First-principles data

We ran RPBE ΔSCF on r2SCAN+rVV10 geometries on an Al atom (bonded to 3 C, and to 2 Ni and Al of the surface) of intact adsorbed AlEt3 on bare NiAl (110) substrate (coverage 1.08 per nm²) (remark: its lab check passed, but had no case like this; its calibration, in a metal, may not carry over) and found that its Al 2p3/2 core-electron binding energy (CEBE) from EF on a scale anchored to one measured line is 72.36 eV.

We ran PBEsol ΔSCF on r2SCAN+rVV10 geometries on a surface Al atom (bonded to 6 Ru and 4 Al, and to Al of the adsorbate; 0.1 Å below the adsorbate-free surface's top heavy atom) beside intact adsorbed AlCl3 on bare RuAl(110) (coverage 1.00 per nm²) (remark: its lab check passed, but had no case like this; its calibration, in a metal, may not carry over; at best metastable, as a reacted form is lower) and found that its Al 2p3/2 core-electron binding energy (CEBE) from EF on a scale anchored to one measured line is 71.92 eV.

When a surface Al atom (bonded to 3 O, and to F of the adsorbate; 0.2 Å above the adsorbate-free surface's top heavy atom) beside intact adsorbed SF6 on clean α-Al2O3(0001) surface (coverage 0.73 per nm²) is calculated with r2SCAN ΔSCF on r2SCAN+rVV10 geometries (remark: its lab check passed, but had no case like this; its calibration, in a metal, may not carry over), the Al 2p3/2 XPS binding energy referred to the vacuum level of the surface before adsorption and calibrated to a single measured peak is 79.05 eV.

We ran PBEsol ΔSCF on r2SCAN+rVV10 geometries on an Al atom (bonded to 2 C and Cl, and to N of the surface) of intact adsorbed AlMe2Cl on bare AlN (10-10) substrate (coverage 1.08 per nm²) (remark: its lab check passed, but had no case like this; its calibration, in a metal, may not carry over; at best metastable, as a reacted form is lower) and found that its Al 2p3/2 XPS binding energy referred to the vacuum level of the surface before adsorption and calibrated to a single measured peak is 79.36 eV.

We ran PBEsol ΔSCF on r2SCAN+rVV10 geometries on a surface Al atom (bonded to 9 Al, and to Mo of the adsorbate; 0.1 Å below the adsorbate-free surface's top heavy atom; one of 3 alike) beside the adsorbed product of the step MoO2Cl2 → MoOCl2* + O* on Al(111) (clean surface) (coverage 0.91 per nm²) (remark: its lab check passed, but had no case like this; the product may have lower forms) and found that its Al 2p3/2 core-electron binding energy (CEBE) from EF on a scale anchored to one measured line is 72.49 eV and its Al 2p3/2 chemical shift referenced to the substrate's own Al 2p3/2 line is -0.15 eV.

When an Al atom (bonded to 3 Cl, and to O of the surface) of intact adsorbed AlCl3 on InGaZnO4 (amorphous, 6.9 surface OH per nm²) (coverage 0.86 per nm²) is calculated with HSE06 ΔSCF on r2SCAN+rVV10 geometries (remark: its lab check passed, but had no case like this; one small patch, and a learned potential made the glass; the surface is metastable, as it has a lower form; its calibration, in a metal, may not carry over; a bond of the surface opens), the Al 2p3/2 XPS binding energy referred to the vacuum level of the surface before adsorption and calibrated to a single measured peak is 79.47 eV.

We ran HSE06 ΔSCF on r2SCAN+rVV10 geometries on an Al atom (in C3H7AlO; bonded to O, and to 2 O of the surface) of the adsorbed product of the step O-AlMe(OiPr)* + H → O-Al(OiPr)* + CH4 (earlier: AlMe2(OiPr) monomer binds at O-H and loses Me as CH4) on α-cristobalite SiO2(101) surface with 4.9 single silanol groups per nm² (coverage 0.61 per nm²) (remark: its lab check passed, but had no case like this; its calibration, in a metal, may not carry over; the product may have lower forms) and found that its Al 2p3/2 XPS binding energy referred to the vacuum level of the surface before adsorption and calibrated to a single measured peak is 80.03 eV.

When an Al atom (bonded to 2 C and Cl, and to 3 Cu of the surface) of intact adsorbed AlMe2Cl on bare Cu(111) (coverage 1.14 per nm²) is calculated with RPBE ΔSCF on r2SCAN+rVV10 geometries (remark: its lab check passed, but had no case like this; its calibration, in a metal, may not carry over), the Al 2p3/2 core-electron binding energy (CEBE) from EF on a scale anchored to one measured line is 72.61 eV.

We ran r2SCAN ΔSCF on r2SCAN+rVV10 geometries on an Al atom (in C3H10AlN; bonded to H and N, and to Co and Si of the surface) of reacted AlH3(NMe3) (split into C3H11AlN (on Co and Si) and H (on Co)) on bare CoSi2(111), ending in a Si-Co-Si trilayer (coverage 0.91 per nm²) (remark: its lab check passed, but had no case like this; its calibration, in a metal, may not carry over; other products may be lower) and found that its Al 2p3/2 core-electron binding energy (CEBE) from EF on a scale anchored to one measured line is 73.29 eV.

When an Al atom (bonded to 3 C, and to 3 Rh of the surface) of intact adsorbed AlMe3 on bare Rh(111) (coverage 1.01 per nm²) is calculated with RPBE ΔSCF on r2SCAN+rVV10 geometries (remark: its lab check passed, but had no case like this; its calibration, in a metal, may not carry over), the Al 2p3/2 core-electron binding energy (CEBE) from EF on a scale anchored to one measured line is 72.78 eV.